Computed values

We ran PBEsol+DMFT on VSe (vanadium monoselenide) in P6_3/mmc, No. 194 (under biaxial strain of -2.4% in the (0001) plane) (remark: not the ground state) and found that its largest long-lived d-shell local moment in the paramagnetic state is 2.935 μB and its instantaneous d-shell moment (maximum over sites) is 3.091 μB. We ran DFT (PBEsol) on Ba4PIBr4 in Cm, No. 8 and found that its Debye temperature derived from elastic moduli is 146.0 K.